Computed values

## In2O3 (amorphous), reaction In-O + CH3OH → In-OCH3 + H-O of one molecule with one In-O bond, product, typical 2.16 Å bond, attacked In [6 O], leaving O [4 In, 100°, 110° and 127° to the bond]
r²SCAN+rVV10 results
remark: a learned potential made the glass; other bonds change too; the molecule falls apart with no barrier
distance between the attacked In and the leaving O: 3.20 Å
In–O distance (attacked atom to the molecule's O): 2.24 Å
distance of the transferred hydrogen atom from the molecule's oxygen atom: 3.11 Å
distance d(O–H) between the leaving and transferred atoms: 1.01 Å

## InGaZnO4 (amorphous), reaction In-O + HF → In-F + H-O of one molecule with one In-O bond, at one 2.15 Å bond picked as typical, with the attacked In bonded to 5 O, and the leaving O to 1 Ga, 1 Zn and 2 In at angles of 105°, 106° and 120° to the bond, in the product
r²SCAN+rVV10 results
remark: a learned potential made the glass; other bonds change too; the molecule falls apart with no barrier; the attacked bond doesn't fully break
distance between the attacked In and the leaving O: 2.32 Å
In–F distance (attacked atom to the molecule's F): 2.24 Å
distance of the transferred hydrogen atom from the molecule's fluorine atom: 1.87 Å
distance d(O–H) between the leaving and transferred atoms: 0.98 Å